{"compound": "Ta4MoC4", "space_group": "P4/nmm, No. 129", "method": "DFT-r2SCAN", "density [g/cc]": 13.71, "E_coh [eV/atom]": 8.17, "D(E_F) [per eV per atom]": 0.437}
{"compound": "BaZrWN4", "space_group": "P21/m, No. 11", "method": "DFT-r2SCAN", "density [g/cc]": 6.37, "formation energy with respect to competing phases [meV/atom]": -31, "E_coh [eV/atom]": 6.20}
{"compound": "WCuSi", "space_group": "C2/m, No. 12", "method": "DFT-r2SCAN", "density [g/cc]": 11.57, "formation energy with respect to competing phases [meV/atom]": 38, "E_coh [eV/atom]": 5.63, "D(E_F) [per eV per atom]": 0.24}
{"compound": "Zn5Se4S", "space_group": "R3m", "method": "r²SCAN+rVV10", "density [g/cc]": 5.13, "formation energy with respect to competing phases [meV/atom]": 8, "E_coh [eV/atom]": 3.07}
{"compound": "Mn3Ir25", "space_group": "R3", "method": "DFT-r2SCAN", "density [g/cc]": 20.87, "formation energy with respect to competing phases [meV/atom]": 30, "E_coh [eV/atom]": 6.80, "D(E_F) [per eV per atom]": 0.85}
{"compound": "Ti2Mo3Al5", "space_group": "Pmmm", "method": "DFT-r2SCAN", "density [g/cc]": 5.62, "formation energy with respect to competing phases [meV/atom]": 67, "E_coh [eV/atom]": 4.74, "D(E_F) [per eV per atom]": 0.48}
{"compound": "CoSnF4", "space_group": "Pna21", "method": "r²SCAN+U+rVV10", "density [g/cc]": 5.26, "formation energy with respect to competing phases [meV/atom]": 24}
{"compound": "K3Na2Sr3Nb4Mo4O24", "space_group": "C2, No. 5", "method": "DFT-r2SCAN", "density [g/cc]": 5.21, "formation energy with respect to competing phases [meV/atom]": 15, "E_coh [eV/atom]": 5.82, "D(E_F) [per eV per atom]": 0.17}
{"compound": "SrCdAlF7", "space_group": "P4mm, No. 99", "method": "DFT-r2SCAN", "density [g/cc]": 4.53, "formation energy with respect to competing phases [meV/atom]": 129, "E_coh [eV/atom]": 4.72}
{"compound": "SrIr2O5", "space_group": "Pbcm, No. 57", "method": "DFT-r2SCAN", "density [g/cc]": 9.71, "formation energy with respect to competing phases [meV/atom]": 43, "E_coh [eV/atom]": 5.25, "D(E_F) [per eV per atom]": 0.35}
{"compound": "BaSe", "space_group": "Pm-3m", "measured": "BaSe (Fm-3m): cohesive energy = 800 kJ/mol, or 4.15 eV per atom (heats of formation); BaSe (cubic, Fm-3m): density = 5.02 g/cm³ (298 K)", "method": "r²SCAN+rVV10", "density [g/cc]": 5.82, "formation energy with respect to competing phases [meV/atom]": 154, "E_coh [eV/atom]": 4.70}
{"compound": "BeO6", "space_group": "I-42d, No. 122", "method": "DFT-r2SCAN", "density [g/cc]": 0.99, "formation energy with respect to competing phases [meV/atom]": 477, "E_coh [eV/atom]": 3.34}
{"compound": "Ta3Ni2Ga", "space_group": "C2/m, No. 12", "method": "DFT-r2SCAN", "density [g/cc]": 13.89, "formation energy with respect to competing phases [meV/atom]": 12, "E_coh [eV/atom]": 6.32, "D(E_F) [per eV per atom]": 0.80}
{"compound": "LaTi4Pd2", "space_group": "P-3m1", "method": "DFT-r2SCAN", "density [g/cc]": 6.55, "formation energy with respect to competing phases [meV/atom]": 206, "E_coh [eV/atom]": 4.64, "D(E_F) [per eV per atom]": 0.93}
{"compound": "CuNiRu2O6", "space_group": "Pc", "method": "r²SCAN+U", "density [g/cc]": 6.78, "formation energy with respect to competing phases [meV/atom]": 70, "D(E_F) [per eV per atom]": 0.32}
{"compound": "AgHfVO5", "space_group": "Pna21", "system": "no spin", "method": "r²SCAN+U", "density [g/cc]": 5.46}
{"compound": "PtAu2MoO6", "space_group": "P21/m", "method": "DFT-r2SCAN", "density [g/cc]": 7.98, "formation energy with respect to competing phases [meV/atom]": 86, "E_coh [eV/atom]": 4.47}
{"compound": "SnGe2O5", "space_group": "P-1, No. 2", "method": "r²SCAN+rVV10", "density [g/cc]": 6.15, "formation energy with respect to competing phases [meV/atom]": 48, "E_coh [eV/atom]": 4.98}
{"compound": "CrSnSeO4", "space_group": "P1, No. 1", "method": "r²SCAN+U+rVV10", "density [g/cc]": 5.50, "formation energy with respect to competing phases [meV/atom]": 49}
{"compound": "NaScGeS4", "space_group": "C2/m, No. 12", "method": "r²SCAN+rVV10", "density [g/cc]": 2.74, "formation energy with respect to competing phases [meV/atom]": 53, "E_coh [eV/atom]": 4.37}
{"compound": "Sc2Mg3Co3", "space_group": "P-3m1, No. 164", "method": "DFT-r2SCAN", "density [g/cc]": 4.04, "formation energy with respect to competing phases [meV/atom]": 52, "E_coh [eV/atom]": 3.55, "D(E_F) [per eV per atom]": 0.67}
{"compound": "Co2Zn3Sb4", "space_group": "P-1, No. 2", "method": "r²SCAN+rVV10", "density [g/cc]": 8.15, "formation energy with respect to competing phases [meV/atom]": 85, "E_coh [eV/atom]": 2.95, "D(E_F) [per eV per atom]": 0.22}
{"compound": "MnZrSe3", "space_group": "Pnma, No. 62", "method": "r²SCAN+rVV10", "density [g/cc]": 5.50, "formation energy with respect to competing phases [meV/atom]": 17, "E_coh [eV/atom]": 4.81}
{"compound": "VCo3Pd2", "space_group": "C2/m", "method": "DFT-PBEsol", "density [g/cc]": 9.94, "formation energy with respect to competing phases [meV/atom]": 136, "D(E_F) [per eV per atom]": 0.92}
{"compound": "low-temperature Mn4Al11", "method": "DFT-r2SCAN", "density [g/cc]": 4.02, "formation energy with respect to competing phases [meV/atom]": 9, "E_coh [eV/atom]": 3.72, "D(E_F) [per eV per atom]": 0.30}
{"compound": "Pt2Ga2Te5", "space_group": "P-3m1, No. 164", "method": "r²SCAN+rVV10", "density [g/cc]": 8.28, "formation energy with respect to competing phases [meV/atom]": 156, "E_coh [eV/atom]": 3.72, "D(E_F) [per eV per atom]": 0.39}
{"compound": "HfMn2H2", "space_group": "I-4, No. 82", "method": "DFT-r2SCAN", "density [g/cc]": 9.01, "formation energy with respect to competing phases [meV/atom]": 93, "E_coh [eV/atom]": 3.73, "D(E_F) [per eV per atom]": 0.52}
{"compound": "Ti6CrFe5N2", "space_group": "P4mm, No. 99", "method": "DFT-r2SCAN", "density [g/cc]": 6.19, "formation energy with respect to competing phases [meV/atom]": 100, "E_coh [eV/atom]": 5.23, "D(E_F) [per eV per atom]": 0.43}
{"compound": "BaV6O16", "space_group": "P-1, No. 2", "method": "r²SCAN+U", "density [g/cc]": 3.36}
{"compound": "ordered BaGe0.5Si0.5P2", "space_group": "C2, No. 5", "method": "DFT-r2SCAN", "density [g/cc]": 3.95, "formation energy with respect to competing phases [meV/atom]": 105, "E_coh [eV/atom]": 4.01}
{"compound": "zinc aluminum selenide", "space_group": "Cmcm, No. 63", "measured": "ZnAl2Se4 (I-4): density = 4.37 g/cm³ (direct experimental density, not x-ray)", "method": "DFT-r2SCAN", "density [g/cc]": 5.16, "formation energy with respect to competing phases [meV/atom]": 278, "E_coh [eV/atom]": 3.39}
{"compound": "In3WN5", "space_group": "P21, No. 4", "method": "DFT-r2SCAN", "density [g/cc]": 6.74, "formation energy with respect to competing phases [meV/atom]": 94}